Simulation summary

ordered Al0.75Ga0.25N (Pm-3m), V(Ga)^{0}, 32-atom cell, from the pure elements
functional: DFT (LDA)
remark: doubtful: it includes the strain energy of another functional's geometry
formation enthalpy: 4.93 eV